{"compound": "Zn3CTe", "space_group": "Pmmm", "method": "r²SCAN+D3(BJ)", "near-Fermi-level density of states (DOS, window half-width ≈ 0.2 eV) [states/eV per atom]": 0.199}